Crystal & System & Method & Remark & Result \\
\hline
Si0.5Ge0.5(100)-(2×1) slab whose dimer atoms each carry one H & O atom (in C4H10AlO; bonded to C and Al) of the adsorbed product of the step Si-H* + AlMe2(OiPr) → Si-AlMe(OiPr)* + CH4, θ = 0.82 nm⁻² & HSE06 ΔSCF on r²SCAN+rVV10 geometries & its lab check passed, but had no case like this; one random arrangement of the alloy; the product may have lower forms & O 1s binding energy (referenced to the vacuum level of the adsorbate-free surface, calibrated to one measured line) 535.68 eV \\
HfO2(-111) (monoclinic, hydroxylated, 2.3 terminal OH nm⁻² + 2.3 bridging OH nm⁻²) & surface O atom (bonded to 3 Hf, and to Zr of the adsorbate; 1.4 Å below the adsorbate-free surface's top heavy atom) beside the adsorbed product of the step O-H* + O-Zr(C5H5)(NMe2)2* → (O)2Zr(C5H5)(NMe2)* + HNMe2 (earlier: ZrCp(NMe2)3 binds at O-H and loses NMe2 as HNMe2), θ = 0.76 nm⁻² & r²SCAN ΔSCF on r²SCAN+rVV10 geometries & its lab check passed, but had no case like this; the product may have lower forms & O 1s binding energy (referenced to the vacuum level of the adsorbate-free surface, calibrated to one measured line) 534.80 eV; O 1s BE shift from the substrate signal -0.41 eV; initial-state component of the O 1s binding energy shift with respect to the substrate line -0.32 eV; O 1s final-state shift vs. the substrate line -0.09 eV \\
α-cristobalite SiO2(101) with 4.9 Q³ silanols/nm² & O atom (in C3MnO3; bonded to C; one of 3 alike) of the adsorbed product of the step O-H* + Mn(MeCp)(CO)3 → O-Mn(CO)3* + MeCpH, θ = 0.61 nm⁻² & PBEsol ΔSCF on r²SCAN+rVV10 geometries & its lab check passed, but had no case like this; the product may have lower forms & O 1s binding energy (referenced to the vacuum level of the adsorbate-free surface, calibrated to one measured line) 538.88 eV; O 1s BE shift from the substrate signal 0.94 eV \\
hydroxylated (0001) slab of wurtzite ZnO (bridging OH: 5.6 nm⁻²) & O atom (bonded to H and C, and to Zn of the surface; donating an H bond to O) of intact adsorbed hexafluoroacetylacetone (enol), θ = 0.92 nm⁻² & r²SCAN ΔSCF on r²SCAN+rVV10 geometries & its lab check passed, but had no case like this; the slab has an unscreened polarization field; the slab's own field lowers the top's lines by roughly 0.2 eV against the substrate's; a bond of the surface opens & O 1s binding energy (referenced to the vacuum level of the adsorbate-free surface, calibrated to one measured line) 535.98 eV; O 1s BE shift from the substrate signal 2.71 eV; initial-state component of the O 1s binding energy shift with respect to the substrate line 1.55 eV \\
m-phase HfO2(001) contacted on both sides by Ti3AlC(001) & O atom (bonded to 3 Hf at 2.00 to 2.14 Å; 2.7 Å from the defect's centre; 4.3 Å into the monoclinic HfO2(001) from the electrode's outer plane) at Mg on Hf's site (2.9 Å into the monoclinic HfO2(001) from the electrode's outer plane) in a stack & PBEsol ΔSCF on r²SCAN geometries & atoms' shifts narrowly missed their lab check; one small model of the interface; the stack's own moments are left out; the oxide's binding energies are probably too high & O 1s BE (vs. EF, calibrated to one measured line) 531.38 eV \\
bare m-ZrO2(-111) surface & surface O atom (bonded to 3 Zr, and to Ga of the adsorbate; 0.6 Å below the adsorbate-free surface's top heavy atom) beside intact adsorbed GaMe3, θ = 0.75 nm⁻² & PBEsol ΔSCF on r²SCAN+rVV10 geometries & its lab check passed, but had no case like this & O 1s binding energy (referenced to the vacuum level of the adsorbate-free surface, calibrated to one measured line) 535.42 eV; O 1s BE shift from the substrate signal 0.08 eV \\
Ir(111), with a quarter layer of O in fcc hollows (2×2) & surface O atom (bonded to Ir, and to Nb of the adsorbate; 0.7 Å above the adsorbate-free surface's top heavy atom) beside intact adsorbed NbCl5, coverage 0.98 per nm² & PBEsol ΔSCF on r²SCAN+rVV10 geometries & its lab check passed, but had no case like this; partly dissociated, with a bond stretched by over 18%; at best metastable, as a reacted form is lower; a bond of the surface opens & O 1s core-level binding energy relative to EF (calibrated against one experimental peak) 530.12 eV \\
clean α-Al2O3(1-102) & surface O atom (bonded to H and 3 Al; donating an H bond to Cl; 0.1 Å above the adsorbate-free surface's top heavy atom) beside reacted HCl (split into Cl (on Al) and H (on O)), θ = 0.82 nm⁻² & PBEsol ΔSCF on r²SCAN+rVV10 geometries & its lab check passed, but had no case like this; other products may be lower & O 1s binding energy (referenced to the vacuum level of the adsorbate-free surface, calibrated to one measured line) 537.77 eV; O 1s BE shift from the substrate signal 1.65 eV \\
GaN(0001), with OH on three in four of the top Ga atoms and H2O on the rest & surface O atom (bonded to H and Ga, and to In of the adsorbate; donating an H bond to O; level with the adsorbate-free surface's top heavy atom; one of 2 alike) beside the adsorbed product of the step O-H* + InMe3 → O-InMe2* + CH4, coverage 0.95 per nm² & PBEsol ΔSCF on r²SCAN+rVV10 geometries & its lab check passed, but had no case like this; the slab has an unscreened polarization field; the surface is metastable, as it has a lower form; the slab's own field lowers the top's lines by roughly 0.2 eV against the substrate's; the product may have lower forms & O 1s binding energy (referenced to the vacuum level of the adsorbate-free surface, calibrated to one measured line) 536.47 eV \\
Ru(0001) with a quarter monolayer of atomic oxygen adsorbed at hcp hollows in a (2×2) arrangement & surface O atom (bonded to 3 Ru, and to In of the adsorbate; 0.1 Å above the adsorbate-free surface's top heavy atom) beside the adsorbed product of the step InMe3 → InMe2* + Me*, θ = 0.99 nm⁻² & r²SCAN ΔSCF on r²SCAN+rVV10 geometries & its lab check passed, but had no case like this; the product may have lower forms & O 1s core-level binding energy relative to EF (calibrated against one experimental peak) 530.65 eV \\
bare zinc-blende ZnS(110) & O atom (bonded to Mo, and to Zn of the surface; one of 2 alike) of intact adsorbed MoO2Cl2, θ = 0.82 nm⁻² & PBEsol ΔSCF on r²SCAN+rVV10 geometries & its lab check passed, but had no case like this; less sure, as electrons probably drifted into a level that the hole pulls down & O 1s binding energy (referenced to the vacuum level of the adsorbate-free surface, calibrated to one measured line) 536.78 eV \\
AlN(0001), with OH on three in four of the top Al atoms and H2O on the rest & surface O atom (bonded to H and Al, and to Mo of the adsorbate; donating an H bond to O; 0.1 Å above the adsorbate-free surface's top heavy atom) beside intact adsorbed MoO2Cl2, coverage 1.00 per nm² & PBEsol ΔSCF on r²SCAN+rVV10 geometries & its lab check passed, but had no case like this; the slab has an unscreened polarization field; the surface is metastable, as it has a lower form; the slab's own field lowers the top's lines by roughly 0.55 eV against the substrate's & O 1s binding energy (referenced to the vacuum level of the adsorbate-free surface, calibrated to one measured line) 536.38 eV \\
bare (010) β-Ga2O3 & surface O atom (bonded to Ga, and to Si of the adsorbate; 0.3 Å above the adsorbate-free surface's top heavy atom) beside reacted SiHCl3 (split into Cl2HSi (on Ga and O) and Cl (on Ga)), θ = 0.73 nm⁻² & r²SCAN ΔSCF on r²SCAN+rVV10 geometries & its lab check passed, but had no case like this; the surface is metastable, as it has a lower form; other products may be lower & O 1s binding energy (referenced to the vacuum level of the adsorbate-free surface, calibrated to one measured line) 538.00 eV; O 1s BE shift from the substrate signal 1.66 eV; initial-state component of the O 1s binding energy shift with respect to the substrate line 1.32 eV; O 1s final-state shift vs. the substrate line 0.34 eV \\
OH-terminated anatase TiO2(001) (4.7 terminal OH nm⁻²) & O atom (bonded to Mo) of intact adsorbed MoO2Cl2, θ = 0.78 nm⁻² & r²SCAN ΔSCF on r²SCAN+rVV10 geometries & its lab check passed, but had no case like this; the real surface's full reconstruction is left out & O 1s binding energy (referenced to the vacuum level of the adsorbate-free surface, calibrated to one measured line) 537.13 eV; O 1s BE shift from the substrate signal 1.48 eV; initial-state component of the O 1s binding energy shift with respect to the substrate line 1.24 eV; O 1s final-state shift vs. the substrate line 0.24 eV \\
Si(100)-(2×1), with one OH and one H on each dimer, and every OH on the same side of the row & surface O atom (bonded to H and Si, and to Hf of the adsorbate; donating an H bond to N; 0.1 Å above the adsorbate-free surface's top heavy atom) beside intact adsorbed Hf(NEtMe)4, coverage 0.42 per nm² & PBEsol ΔSCF on r²SCAN+rVV10 geometries & its lab check passed, but had no case like this; the surface is metastable, as it has a lower form; at best metastable, as a reacted form is lower & O 1s binding energy (referenced to the vacuum level of the adsorbate-free surface, calibrated to one measured line) 535.97 eV \\
m-HfO2(010) with TiN(001) top and bottom electrodes and 7.5 additional O atoms per nm² & O atom (bonded to 3 Hf at 2.06 to 2.17 Å; 2.7 Å from the defect's centre; 4.7 Å into the monoclinic HfO2(010) from the electrode's outer plane) at Ti on Hf's site (2.9 Å into the monoclinic HfO2(010) from the electrode's outer plane) in a stack & r²SCAN ΔSCF & atoms' shifts narrowly missed their lab check; one small model of the interface; the oxide's binding energies are probably too high & O 1s BE (vs. EF, calibrated to one measured line) 530.26 eV \\
bare GaAs (110) substrate & O atom (bonded to O, and to As of the surface) of intact adsorbed O3, θ = 0.74 nm⁻² & PBEsol ΔSCF on r²SCAN+rVV10 geometries & its lab check passed, but had no case like this; at best metastable, as a reacted form is lower; a bond of the surface opens; less sure, as electrons probably drifted into a level that the hole pulls down & O 1s binding energy (referenced to the vacuum level of the adsorbate-free surface, calibrated to one measured line) 537.09 eV \\
hydroxyl-covered hexagonal La2O3(0001) bearing 10.0 OH groups per square nanometer & surface O atom (bonded to O and 3 La; 2.7 Å below the adsorbate-free surface's top heavy atom) beside reacted F2 (split into 2 × F (on La)), θ = 0.83 nm⁻² & HSE06 ΔSCF on r²SCAN+rVV10 geometries & its lab check passed, but had no case like this; one of several forms of this termination; the surface is metastable, as it has a lower form; other products may be lower; a little less sure, as it converged slowly & O 1s binding energy (referenced to the vacuum level of the adsorbate-free surface, calibrated to one measured line) 535.05 eV \\
hydroxylated rutile SnO2(110), with 4.7 terminal OH and 4.7 bridging OH per nm² & surface O atom (bonded to 2 Sn, and to In of the adsorbate; 0.7 Å below the adsorbate-free surface's top heavy atom) beside the adsorbed product of the step O-InMe2* + H2O → O-InMe(OH)* + CH4 (earlier: InMe3 binds at O-H and loses Me as CH4), coverage 0.78 per nm² & r²SCAN ΔSCF on r²SCAN+rVV10 geometries & its lab check passed, but had no case like this; the product may have lower forms & O 1s binding energy (referenced to the vacuum level of the adsorbate-free surface, calibrated to one measured line) 536.13 eV; O 1s BE shift from the substrate signal 0.13 eV; initial-state component of the O 1s binding energy shift with respect to the substrate line 0.03 eV; O 1s final-state shift vs. the substrate line 0.10 eV \\
amorphous InGaZnO4 with 6.9 OH per nm² & O atom (in a molecule with no bond to the surface; bonded to C; one of 6 alike) of intact adsorbed W(CO)6, coverage 0.86 per nm² & HSE06 ΔSCF on r²SCAN+rVV10 geometries & its lab check passed, but had no case like this; one small patch, and a learned potential made the glass; the surface is metastable, as it has a lower form & O 1s binding energy (referenced to the vacuum level of the adsorbate-free surface, calibrated to one measured line) 538.71 eV; O 1s BE shift from the substrate signal 4.18 eV \\
amorphous Ta2O5 with 4.7 OH groups/nm² & O atom (in C3H8AlO2; bonded to H and Al) of the adsorbed product of the step O-AlMe(OiPr)* + H2O → O-Al(OH)(OiPr)* + CH4 (earlier: AlMe2(OiPr) monomer binds at O-H and loses Me as CH4), θ = 0.79 nm⁻² & r²SCAN ΔSCF on r²SCAN+rVV10 geometries & its lab check passed, but had no case like this; one small patch, and a learned potential made the glass; the surface is metastable, as it has a lower form; the product may have lower forms & O 1s binding energy (referenced to the vacuum level of the adsorbate-free surface, calibrated to one measured line) 535.87 eV; O 1s BE shift from the substrate signal 0.64 eV; initial-state component of the O 1s binding energy shift with respect to the substrate line -1.19 eV; O 1s final-state shift vs. the substrate line 1.83 eV \\